GGA-PBEsol gives orthorhombic Sn3Pb3Si2 (space group Pmm2) (at 0.5 gigapascals) a volume of 32 Å³ per atom.

r²SCAN predicts that tetragonal CaIn2Si2 (space group P4mm) (-1% (001) biaxial strain) has a volume of 27 Å³ per atom.

rev-vdW-DF2 predicts that hexagonal NbWTe4 (space group P-6m2) (-2% (0001) biaxial strain) has a volume of 26 Å³ per atom.

GGA-PBEsol gives Si4GeSn3 (space group Cm) (-1% uniaxial strain along [100]) a volume of 25 Å³ per atom.